{"compound": "Cl6Cs2HgPb", "space_group": "P4/mmm", "system": "P4/mmm atomic arrangement with 33% mixed pairs", "method": "hybrid DFT (HSE06)", "energy difference ΔE with respect to the Fm-3m ordered configuration [meV atom⁻¹]": 6.521}
{"compound": "FeIr4La2Pb3", "space_group": "P-4m2", "method": "DFT-PBEsol", "C13 [GPa]": 120.4, "C33 [GPa]": 175.4, "C44 [GPa]": 20.07, "highest spin magnetic moment among all atomic sites [Bohr magnetons]": 2.907, "Poisson's ratio (Hill)": 0.419, "longitudinal wave velocity of the polycrystalline aggregate [km/s]": 3.429}
{"compound": "Hf2CoIn", "space_group": "P4/mmm", "system": "spins alternating (110) planes", "method": "HISS", "net magnetic moment μ [Bohr magnetons per atom]": 0.0}
{"compound": "CaS2Sn", "space_group": "R-3m", "method": "hybrid DFT (HSE06)", "remark": "doubtful: it includes the strain energy of another functional's geometry", "energy difference ΔE with respect to the P4/mmm ordered configuration [meV atom⁻¹]": 42.28}